HSE06 run on BaCu8P4 (space group P-1) finished: density of states within about 0.4 eV of the Fermi energy = 0.231 states/eV per atom
HSE06 run on HfRh3Ge2 (space group P63/mmc) finished: density of states within about 0.4 eV of the Fermi energy = 0.220 states/eV per atom
rVV10 run on Ti2Pd3Te8Se2 (space group P3m1), neutral tellurium on the palladium site (site 3 of 3), supercell size: 45 atoms, reference: pure elements finished: energy of formation = 1.37 eV
r2SCAN run on LaGe3 (space group R-3m), Si substituting for Ge (12-fold site), 11.1% Si (remark: doubtful: the k-mesh, or the interpolation on it, may be too coarse) finished: a = 6.427 angstrom, cell length c = 21.86 angstrom
TM run on CrMnSb2O8 (space group Cmmm), neutral chromium on the antimony site, cell size N_atoms = 24 (remark: not the ground state) finished: net spin magnetization integrated over the cell = 15 μB, largest local magnetic moment (spin contribution) = 3.129 μB
r2SCAN+rVV10 run on orthorhombic LuFeO3, (1 0 0)-oriented surface, slab thickness = 8.3 Å finished: electron affinity χ = 4.46 eV
LDA run on TiCl2 (space group Fmm2), 2D slab, 1 ML finished: electron affinity χ = 3.50 eV
PET-MAD-S 1.6 (machine-learned potential) run on Rh12TiAl3 (space group Fmm2) finished: B_0 = 215 GPa